Computed values

Crystal & Space group & Method & Remark & Formation energy [eV/atom] & lab value \\
\hline
HZO (HfZrO$_4$) & P2$_1$2$_1$2$_1$, no. 19 & SevenNet-l3i5 (machine-learned potential) & - & -3.44 & - \\
SnPb$_3$Se$_2$Te$_2$ & I4/mmm, no. 139 & SevenNet-l3i5 (machine-learned potential) & - & -0.44 & - \\
PtPdSi$_2$ & P2$_1$/m, no. 11 & DFT-r2SCAN & - & -0.62 & - \\
lithium digermanate (Li$_2$Ge$_2$O$_5$) & Ccc2, no. 37 & WC & doubtful: it includes the strain energy of another functional's geometry & -1.76 & - \\
NaLi$_3$B$_4$O$_8$ & P1, no. 1 & DFT-PBEsol & - & -2.39 & - \\
CaPbHfTiO$_6$ & Pm, no. 6 & MACE-MPA-0 (machine-learned potential) & - & -2.98 & - \\
Ba$_4$F$_4$I$_3$Cl & I4mm, no. 107 & r2SCAN+D4 & doubtful: it includes the strain energy of another functional's geometry & -3.41 & - \\
BaCu$_2$PAs & I4mm, no. 107 & PET-MAD-S 1.6 (machine-learned potential) & - & -0.64 & - \\
TaNbP$_2$ & Pc, no. 7 & PW91 & doubtful: it includes the strain energy of another functional's geometry & -0.99 & - \\
InBiSb$_2$Se$_2$Te$_4$ & Pm, no. 6 & PBEsol+D3 & doubtful: it includes the strain energy of another functional's geometry & -0.19 & - \\
rock-salt lanthanum phosphide & - & DFT-PBEsol & - & -1.56 & formation enthalpy = -72.2 kcal/mol (NaCl type) \\
Hf$_2$AsO$_2$Cl & P2$_1$, no. 4 & MACE-MPA-0+D3(BJ) (machine-learned potential) & - & -2.36 & - \\
TiGeO$_4$ & Cmmm, no. 65 & DFT-PBEsol & - & -2.44 & - \\
Ba$_6$PbSnO$_2$ & P4/mmm, no. 123 & DFT-PBE & doubtful: it includes the strain energy of another functional's geometry & -1.36 & - \\
LaRu$_2$P$_2$ & I4/mmm, no. 139 & DFT (LDA) & doubtful: it includes the strain energy of another functional's geometry & -1.08 & - \\
L12 Pd$_3$Sn & - & DFT-PBE & - & -0.50 & - \\